First-principles data

Ga2AlBN4 (space group P-42m, #111)
functional: r2SCAN
V/N: 9.6 A^3/atom

InGaAlAs3 (space group Cc, #9)
functional: GFN1-xTB (tight binding)
polycrystalline shear modulus in the Voigt-Reuss-Hill approximation: 22.03 GPa
E_Hill: 58.15 GPa
Hill-averaged Poisson ratio: 0.320
Vickers hardness (empirical model): 3.326 GPa
longitudinal sound velocity vl (polycrystalline): 4.024 km/s
transverse elastic wave velocity in the polycrystal: 2.071 km/s

Cs2CN2 (space group C2/m)
functional: SCAN+rVV10
harmonic mean of the directional hole effective masses: 1.835 m_0

Cd8S2Te5Se (space group P1, #1)
functional: PBEsol
ΔEf: -0.46 eV per atom

Sc2AlN3 (space group C2/m, #12), [010], [100] shear strain component = +2.25%
functional: HSE06
calculated direct band gap: 2.423 eV
ΔE vs. the undeformed cell: 2.336 meV atom⁻¹
shear stress τ: 3.216 GPa

TiSnPtSe6 (space group P312, #149)
functional: r2SCAN0
calculated direct band gap: 2.039 eV

TaVMoRu (space group P4mm, #99), biaxially strained by +1.5% in the (100) plane
functional: r2SCAN
cell length c: 6.320 Å
D_calc: 11.59 g/cm^3
average nearest-neighbor distance ⟨dNN⟩: 2.680 Å
shortest center-to-vertex distance in the V coordination polyhedron: 2.640 Å
d_max from V to its first coordination shell: 2.715 Å
strain along the (100) plane normal: -0.926 %

Li2ScBiTe4 (space group P2/m)
functional: HSE06
calculated electronic band gap: 1.78 eV

NbRuAl (space group Cmcm, #63)
functional: HSE06
ΔEf: -0.55 eV per atom

BaPtInSn2 (space group Imm2, #44), under biaxial strain of +1.6% in the (001) plane, other dimensions fixed
functional: SG4
calculated electronic band gap: 0.00 eV

InGa2Si (space group Pmmm, #47)
functional: r2SCAN
D_calc: 5.967 g/cm^3
average nearest-neighbor distance ⟨dNN⟩: 2.767 Å
lattice parameter along the a axis: 2.857 Å
cell length b: 3.533 Å
cell length c: 7.785 Å
average distance from the Si site to its 12 nearest neighbors: 2.889 Å

CsKNa2Te2 (space group P4mm, #99)
functional: PBEsol
static relative permittivity: 9.6

Y2AgHgGa4Al2 (space group C222, #21)
functional: PBEsol
near-Fermi-level density of states (DOS, window half-width ≈ 0.4 eV): 0.288 states/eV per atom
polycrystalline shear modulus in the Voigt-Reuss-Hill approximation: 44.04 GPa
E_Hill: 113.3 GPa
highest Γ-point phonon frequency of the simulation cell: 304.0 cm-1
energy of mixing ΔE_mix (reference states: YAgGa2Al and YHgGa2Al, both in space group I-4m2): -9.007 meV atom⁻¹
Hill-averaged Poisson ratio: 0.286

CuSnF6 (space group P-1, #2)
functional: r2SCAN+rVV10
magnetic moment per atom: 0.12 Bohr magnetons per atom

InAl2P2As (space group I-4m2, #119)
functional: MACE-MPA-0 (machine-learned potential)
polycrystalline shear modulus in the Voigt-Reuss-Hill approximation: 36.06 GPa
E_Hill: 94.18 GPa
C11: 143.2 GPa
C12: 38.30 GPa
C13: 66.59 GPa
C33: 100.2 GPa

CsGeAs (space group P3m1, #156)
functional: PET-OMat-S (machine-learned potential)
ΔEf: -0.26 eV per atom